Calculated properties

* breakup of surface-bound SiBrI2 into an adsorbed SiI2 fragment and one bromine adatom on the scandium/silicon-terminated (010) face of ScSi (c the shortest axis, b the longest): harmonic transition-state theory on rev-vdW-DF2 (remark: this method missed its lab check on barriers; the saddle is mainly another motion than the bond's breaking; a reactant or product has no intact minimum; further bonds break past the saddle) log10(k_f/s⁻¹) at 200 °C 12.2, log10(k_f/s⁻¹) at 300 °C 12.2, log10(k_f/s⁻¹) at 400 °C 12.2
* SiHCl3* dissociation into SiCl3* and H* on Si-terminated Mo3Si(110) with 8.9 preadsorbed C atoms per nm², surface cell area 1.35 nm²: harmonic transition-state theory on optB88-vdW//rev-vdW-DF2 (remark: the same calculation in rev-vdW-DF2 missed its lab check on clean surfaces' barriers; the surface itself rearranges; may include a further rebuilding of the surface) log10(k_f/s⁻¹) at 200 °C 6.2, log10(k_f/s⁻¹) at 300 °C 7.2, log10(k_f/s⁻¹) at 400 °C 8.0
* reaction Al(C2H5)(dmap)* → Al(dmap)* + C2H5* on Al-terminated Ni2Al3(10-11), dmap: 1-dimethylamino-2-propoxide: harmonic transition-state theory on optB88-vdW//rev-vdW-DF2 (remark: the same calculation in rev-vdW-DF2 missed its lab check on barriers) log10(k_f/s⁻¹) at 200 °C 4.1, log10(k_f/s⁻¹) at 300 °C 5.6, log10(k_f/s⁻¹) at 400 °C 6.6, log10 k_b (s⁻¹ per site, unit coverages) at 300 °C 4.6
* reaction Al(C2H5)2(Cp)* → Al(C2H5)(Cp)* + C2H5* on Al/Cu-terminated η2-CuAl(001) (axes b < c < a): harmonic transition-state theory on RPBE//rev-vdW-DF2 (remark: an adsorbate's ring lies on the surface, and has nearly left its metal; the reactant is unbound in this method, so this means little) log10(k_f/s⁻¹) at 200 °C 13.0, log10(k_f/s⁻¹) at 300 °C 13.1, log10(k_f/s⁻¹) at 400 °C 13.1
* the reaction RhH(CO)4* → RhH(CO)3* + CO* on Rh(111) precovered with 7.9 O per nm², 1.01 nm² cell: harmonic transition-state theory on rev-vdW-DF2 (remark: this method missed its lab check on clean surfaces' barriers; a ligand is bound by another atom than usual; the layer rearranges into a higher form than its reference, and a lower one may exist; an adsorbed state may be short-lived; it may split as it lands; the search may have missed a lower arrangement of the layer; no saddle, and the path may rise further; may be too fast, as any rise to the separated fragments isn't counted) log10(k_f/s⁻¹) at 200 °C 11.2, log10(k_f/s⁻¹) at 300 °C 11.6, log10(k_f/s⁻¹) at 400 °C 11.9
* elementary step SiCl2CH3* + * → CH3* + SiCl2* on W(110): harmonic transition-state theory on RPBE//rev-vdW-DF2 (remark: only an estimate, as no saddle converged; further bonds break past the saddle) log10(k_f/s⁻¹) at 200 °C 2.7, log10(k_f/s⁻¹) at 300 °C 4.6, log10(k_f/s⁻¹) at 400 °C 5.8, log10 k_b (s⁻¹ per site, unit coverages) at 300 °C 6.1
* formation of cyclo[CCHCHCHCH]* and H* from cyclo[CCH2CHCHCH]* on the HfN(100) facet with Hf/N termination: harmonic transition-state theory on RPBE//rev-vdW-DF2 log10(k_f/s⁻¹) at 200 °C 7.6, log10(k_f/s⁻¹) at 300 °C 8.6, log10(k_f/s⁻¹) at 400 °C 9.3, log10 k_b (s⁻¹ per site, unit coverages) at 300 °C -2.1
* reaction SiH4* → SiH3* + H* on Si-terminated PtSi(011) (axes b < a < c) precovered with 5.7 F per nm², surface cell area 1.58 nm²: harmonic transition-state theory on rev-vdW-DF2 (remark: this method missed its lab check on clean surfaces' barriers; the surface itself rearranges; the layer rearranges into a lower form than its reference; it may split as it lands; the layer has a lower arrangement that the search missed; counts from the reactant's rearranged layer) log10(k_f/s⁻¹) at 200 °C 6.3, log10(k_f/s⁻¹) at 300 °C 7.1, log10(k_f/s⁻¹) at 400 °C 7.7
* the reaction CH3CH2I* → C2H5* + I* on Ir(111) precovered with 1.9 hfac per nm², 1.61 nm² cell, hfac: hexafluoroacetylacetonate: harmonic transition-state theory on rev-vdW-DF2 (remark: this method missed its lab check on clean surfaces' barriers; further bonds break past the saddle) log10(k_f/s⁻¹) at 200 °C 10.4, log10(k_f/s⁻¹) at 300 °C 10.8, log10(k_f/s⁻¹) at 400 °C 11.1, log10 k_b (s⁻¹ per site, unit coverages) at 300 °C 1.8
* the reaction CH3C(CH2)NCHCHN* → CH2C(CH2)NCHCHN* + H* on Al-terminated NiAl(100): harmonic transition-state theory on optB88-vdW//rev-vdW-DF2 (remark: the same calculation in rev-vdW-DF2 missed its lab check on barriers) log10(k_f/s⁻¹) at 200 °C 1.9, log10(k_f/s⁻¹) at 300 °C 3.8, log10(k_f/s⁻¹) at 400 °C 5.2, log10 k_b (s⁻¹ per site, unit coverages) at 300 °C -0.5
* the reaction Al(C2H5)3Cl* → Al(C2H5)3* + Cl* on Al-terminated D023-ZrAl3(110): harmonic transition-state theory on r2SCAN+rVV10//rev-vdW-DF2 (remark: the same calculation in rev-vdW-DF2 missed its lab check on barriers; only an estimate, as no saddle converged; further bonds break past the saddle) log10(k_f/s⁻¹) at 200 °C 8.9, log10(k_f/s⁻¹) at 300 °C 9.6, log10(k_f/s⁻¹) at 400 °C 10.2, log10 k_b (s⁻¹ per site, unit coverages) at 300 °C 5.5
* formation of SiH2Cl* and Cl* from SiH2Cl2* on the Co/Si-terminated CoSi(100) slab with CH2CHCH2 preadsorbed at a surface density of 3.4 nm⁻², surface cell area 1.17 nm²: harmonic transition-state theory on RPBE//rev-vdW-DF2 (remark: the layer rearranges into a higher form than its reference, and a lower one may exist; an adsorbed state may be short-lived; it may split as it lands; the saddle has no imaginary mode on a rigid slab; the reactant is unbound in this method, so this means little) log10(k_f/s⁻¹) at 200 °C 8.8, log10(k_f/s⁻¹) at 300 °C 9.5, log10(k_f/s⁻¹) at 400 °C 9.9
* dissociation of adsorbed NH3 into adsorbed NH2 and H on N(CH3)2-precovered Mo(321) (3.6 N(CH3)2 per nm²), surface cell area 1.11 nm²: harmonic transition-state theory on optB88-vdW//rev-vdW-DF2 (remark: the same calculation in rev-vdW-DF2 missed its lab check on clean surfaces' barriers) log10(k_f/s⁻¹) at 200 °C 7.1, log10(k_f/s⁻¹) at 300 °C 8.1, log10(k_f/s⁻¹) at 400 °C 8.8, log10 k_b (s⁻¹ per site, unit coverages) at 300 °C -3.7
* *CH3CCHC(CH3)O → *CH3C(O)CHCCH2 + *H on the Al/Ru-terminated RuAl(110) facet: harmonic transition-state theory on RPBE//rev-vdW-DF2 log10(k_f/s⁻¹) at 200 °C 10.8, log10(k_f/s⁻¹) at 300 °C 11.1, log10(k_f/s⁻¹) at 400 °C 11.4, log10 k_b (s⁻¹ per site, unit coverages) at 300 °C 7.7
* *SiClCH3 decomposition to *CH3 + *SiCl over the Ni/Si-terminated (010) facet of NiSi (lattice constants b < a < c): harmonic transition-state theory on r2SCAN+rVV10//rev-vdW-DF2 (remark: the same calculation in rev-vdW-DF2 missed its lab check on barriers) log10(k_f/s⁻¹) at 200 °C 4.8, log10(k_f/s⁻¹) at 300 °C 6.2, log10(k_f/s⁻¹) at 400 °C 7.1, log10 k_b (s⁻¹ per site, unit coverages) at 300 °C 3.9
* reaction Ti(N(CH3)2)Cl2* → Ti(N(CH3)2)Cl* + Cl* on Si/Ti-terminated C54-TiSi2(131) (axes a < b < c): harmonic transition-state theory on RPBE//rev-vdW-DF2 log10(k_f/s⁻¹) at 200 °C 4.7, log10(k_f/s⁻¹) at 300 °C 6.2, log10(k_f/s⁻¹) at 400 °C 7.2, log10 k_b (s⁻¹ per site, unit coverages) at 300 °C 4.9